Computed values

With DFT (r2SCAN), we obtain for C at the Σ5 (210)[001] symmetric tilt grain boundary in fcc Ag (most stable interstitial site, one solute atom per 0.75 nm²) (remark: this method missed its lab check) a segregation energy from interstitial solution in bulk silver (negative when the solute is bound) of -0.34 eV.